Simulation summary

zinc-blende SiGe (F-43m, cubic), Si-site Au, an ordered alloy, charge +1, spin 1, about C1 symmetry, nucleus: Si with 4 Ge at 2.38 to 2.42 Å, 3.98 Å from the atom with the most spin | PBEsol on HSE06 geometries (remark: the ground state is unsure) | net spin on the atom (in its Voronoi cell): 0.028 electrons
substitutional P on a Ti site at the C54 TiSi2(001)/Ru(0001) coincidence interface, solute areal density 1/(0.79 nm²), lattice-matched with 1:3 surface cells at a relative rotation of 29.9°, Ru lattice strained 2% and 1.4%, lattice parameters ordered a < b < c | r²SCAN (remark: this method missed its lab check; an idealized interface, with no sites tried inside the Ru; the conductor would break within itself first) | Rice-Wang change in the work of separation per solute atom (negative if embrittling) (solute on the TiSi2 fracture surface): -1.82 eV | change in the work of separation per area (solute on the TiSi2 fracture surface): -0.37 J/m²
Si on C's site near the interface of SiO2 on 4H-SiC(1-100), 0.7 Å into the 4H-SiC from interface 1, at a site bonded to 4 Si | HSE06 (remark: one site in one model; includes a wider rearrangement of the stack; this method missed its lab check) | effective correlation energy U (charge +3): 0.11 eV | effective correlation energy U (charge +2): 0.91 eV
hydroxylated bixbyite Y2O3(111), with 3.1 bridging OH per nm², reaction O-H* + O-Y(MeCp)2* → (O)2Y(MeCp)* + MeCpH (later ligand exchange; following O-H* + Y(MeCp)3 → O-Y(MeCp)2* + MeCpH; the grafted Y is bonded to one O and one OH of the surface), 1.94 nm² cell | HSE06-D3(BJ)//r²SCAN+rVV10 (remark: r2SCAN+rVV10 missed its lab check on barriers) | reverse barrier (from the adsorbed products): 0.23 eV
ZrHfO4 (Pc, monoclinic), Hf-site Ti next to Hf-site Y, polar orthorhombic phase, Hf and Zr in alternate (001) planes, charge 0, spin 1/2, about C1 symmetry, nucleus: Ti with 7 O at 1.87 to 2.35 Å, part of the defect, 2.14 Å from the atom with the most spin | PBEsol on HSE06 geometries (remark: not checked against measurements; a lower, rearranged state exists) | quadrupole coupling eQVzz/h of ⁴⁷Ti: 34.8 MHz
wurtzite AlN (P63mc), interstitial Co, charge -1 | PBEsol (remark: from a small supercell, whose images affect the defect strongly) | distance from Co to N (the 3 nearest N): 1.94 Å | stretching force constant between Co and N (the 3 nearest N): 8.6 eV/Å² | distance from Co to Al (the 3 nearest Al): 2.14 Å | stretching force constant between Co and Al (the 3 nearest Al): 10.2 eV/Å² | distance from Co to Al (the 4th to 6th nearest Al): 2.37 Å | stretching force constant between Co and Al (the 4th to 6th nearest Al): 3.8 eV/Å²
second TS in the oxidation of the Si-Si linkage of the SiH(SiH3)2-SiH3 Si cluster by anionic HO2⁻ in aqueous solution, 2 further explicit waters, etchant at 1 mol/L, multistep oxidation; at this point: Si-O forms, Si-Si breaks, O-O breaks and H transfer | B3LYP-D4/C-PCM | Si-Si distance (bond to the leaving group): 2.477 Å | magnitude of the imaginary frequency: 503 cm-1 | Si-O distance (forming bond): 2.531 Å | angle between the forming bond and the bond to the leaving group: 42 degrees
Si on Mo's site in a stack of monoclinic HfO2(010) between Mo(110) electrodes, in the electrode's outer plane at interface 1, at a site bonded to 10 Mo + 1 O, 9.4×10¹³ per cm² | LAK (remark: one site in one model; only its sign was checked against measurements) | shift of the electron barrier (positive if the effective work function rises): 0.02 eV
c-Si, Au at a substitutional site next to Mn in an interstitial position, spin state with total moment 4 μB for defect charge 0 and 5 μB for defect charge -1 | HISS (remark: such values missed their lab check) | relaxation energy (charge 0, from the geometry of charge -1): 0.11 eV | Huang Rhys factor (charge 0, from the geometry of charge -1): 5.3 | effective phonon energy (charge 0, along the 0/-1 configuration coordinate): 20 meV | relaxation energy (charge -1, from the geometry of charge 0): 0.10 eV | Huang Rhys factor (charge -1, from the geometry of charge 0): 5.0 | effective phonon energy (charge -1, along the 0/-1 configuration coordinate): 20 meV
monoclinic HfO2(001) fluorinated with 7.6 bridging F per nm², then with O replaced by 2 F at a density of 0.9 per nm², recoil ejection of HfF from the surface, single trajectory, E_recoil = 27.05 eV, HfF with its bridging ligands kicked collectively along the outward normal, 5 Hf–O + 1 Hf–F + 1 F–Hf bonds to the surface, Hf depth 2.23 Å below the top atom, cell area 1.06 nm², 0 K, leaving fragment = kicked atoms + ligands still attached − any lost | r²SCAN molecular dynamics | force pulling the departing fragment back (at 217.55 fs): 0.17 eV/Å | force pulling the departing fragment back (at 243.5 fs): -0.04 eV/Å | force pulling the departing fragment back (at 268.82 fs): -0.57 eV/Å
Cu (Fm-3m, cubic), substitutional Zn-Cl pair (both on Cu sites), supercell, N_sites = 108 | r²SCAN | Zn-Cl distance (in the most stable configuration found): 5.13 Å
Re at the [1-100](11-21) STGB in hcp Ru (tilt axis [1-100], boundary plane (11-21)), Ru substitutional site, 3.2 Å off the boundary plane, 1 solute/0.84 nm² | r²SCAN (remark: this method missed its lab check) | segregation energy from a substitutional site in bulk Ru (negative if bound): -0.03 eV
a single Fe adatom on TiN(111), with a full layer of NH in the places of the next N | rev-vdW-DF2 (remark: the same calculation in r2SCAN+rVV10 missed its lab check on barriers; an idealized termination) | hopping diffusion barrier in the easiest direction: 1.215 eV
amorphous Ga-Zn oxide (Ga:Zn = 1:1), Ga atom (bonded to 4 O; 3.14 Å from the defect) at an O vacancy with one H 2.5 Å away (charge -1; as H on metal; the missing O was bonded to 1 Ga and 2 Zn; the metals nearest to the vacant site are Ga at 1.6 Å, Zn at 1.7 Å, Zn at 2.2 Å, Ga at 2.9 Å and Ga at 3.3 Å) | r²SCAN (remark: such values missed their lab check; a learned potential made the glass; metals trap two of the electrons) | quadrupole coupling C_Q of ⁷¹Ga: 19.5 MHz | field-gradient asymmetry η: 0.45
C-doped InAlP2 (P-4m2, 6.25% of Al sites substituted, 6.8×10²⁰ cm⁻³), ordered alloy, periodic neutral dopants, undoped r2SCAN lattice, site symmetry m, no SOC | TASK on r²SCAN geometries (remark: not checked against measurements; another form is close in energy, and other methods may prefer it) | energy of the conduction valley at 0.21 of the way from Γ to Z relative to the band edge (undoped host): 0.113 eV | change on doping in the energy of the conduction valley at 0.21 of the way from Γ to Z relative to the band edge: -0.012 eV | energy of the conduction valley at R relative to the band edge (undoped host): 0.117 eV | change on doping in the energy of the conduction valley at R relative to the band edge: -0.166 eV
aqueous half-reaction [SnCl2(H2O)4]²⁺ + 2 e⁻ ⇌ [SnCl2(H2O)] + 3 H2O | ωB97M-V/SMD//B3LYP-D4 with 12 explicit outer waters (remark: the method's mean absolute error on like measurements is 0.19 V) | standard reduction potential vs SHE: 0.17 V
SiH2CH3 adsorbed on Si-terminated Mo3Si(110) precovered with 17.7 F per nm², 1.35 nm² cell | r²SCAN+rVV10//rev-vdW-DF2 (remark: the same calculation in rev-vdW-DF2 missed its lab check on clean surfaces; the surface itself rearranges; the layer rearranges into a higher form than its reference, and a lower one may exist; an adsorbed state may be short-lived) | formation energy (against CH4(g), SiH4(g) and H2(g)): 1.56 eV | change in adsorption energy from the clean surface (positive if weaker): 2.76 eV
gas-phase dissociation Te(NH2)(OtBu)⁻ → Te(NH2) + OtBu⁻ | ωB97M-V//ωB97X-D3(BJ) (remark: not checked against measurements) | dissociation energy at 0 K: 1.22 eV
amorphous multicomponent oxide with In, Ga and Zn cations in a mole ratio of 10:1:1, In atom (bonded to 5 O; 3.01 Å from the defect) at an O vacancy holding one H (charge -1; as H on metal; the missing O was bonded to 3 In and 1 Ga; nearest metals In at 1.8 Å, Ga at 1.9 Å, In at 2.4 Å, In at 2.8 Å and In at 3.4 Å) | r²SCAN (remark: such values missed their lab check, which had only other elements; a learned potential made the glass; it may ionize in a larger cell; metals trap two of the electrons, and in HSE06 such forms are almost never as stable as charge +1) | quadrupole coupling C_Q of ¹¹⁵In: -165 MHz | field-gradient asymmetry η: 0.70
In on Ni's site in amorphous Ni50Ta50, mean over sites | PBEsol on r²SCAN geometries (remark: not checked against measurements; a learned potential made the glass; only 2 sites gave a value) | substitution energy (against bulk In and bulk Ni): 1.50 eV
Zn+Si co-substituted Al0.75Sc0.25N in the zinc blende structure (cation site fractions: Zn 4.17%, Si 4.17%), 0 GPa, Al32Sc12Si2Zn2N48 quasirandom supercell, single configuration | r²SCAN (remark: not checked against measurements) | energy relative to the wurtzite phase: 102.6 meV per formula unit
amorphous InGaZnO4 of low density (5.53 g/cm³), H atom (neighbours In at 1.78 Å (which has 3 O); nearest O at 2.73 and 2.77 Å) at an O vacancy with one H 2.6 Å away (charge 0; as H on metal; the missing O was bonded to 4 In; the metals nearest to the vacant site are In at 2.1 Å, In at 2.2 Å, In at 2.6 Å, In at 2.7 Å and Ga at 3.6 Å) | r²SCAN (remark: not checked against measurements; a learned potential made the glass; this form is never the stable one in HSE06) | isotropic ¹H hyperfine coupling: 70.2 MHz | principal ¹H hyperfine value (smallest in size): 68.8 MHz | principal ¹H hyperfine value (middle in size): 69.7 MHz | principal ¹H hyperfine value (largest in size): 72.1 MHz
TiSi2 (Fddd, orthorhombic), Sc diffusion by exchange with a vacancy, substituting for Ti, as a complex with a vacant Ti site, axes ordered a < b < c | PBEsol on r²SCAN geometries (remark: the same calculation in r2SCAN missed its lab check; an upper bound) | activation energy of diffusion at a fixed vacancy concentration: 3.85 eV
SiH3 adsorbed on Si-terminated CoSi2(111) precovered with 2.7 cyclopentadienyl (Cp) per nm², cell cross-section 1.49 nm^2 | optB88-vdW//rev-vdW-DF2 (remark: the same calculation in rev-vdW-DF2 missed its lab check on clean surfaces; the search may have missed a lower arrangement of the layer) | formation energy (against SiH4(g) and H2(g)): -0.72 eV